DFT results

ordered WSe₀.₅Te₁.₅ (No. 156) by DFT-LDA → energy relative to the Imm2 order with 36% unlike pairs 3.067 meV/atom
W2Se3Te (Imm2), Imm2 order with 29% unlike pairs by optB88-vdW → energy relative to the Imm2 order with 36% unlike pairs 0.156 meV/atom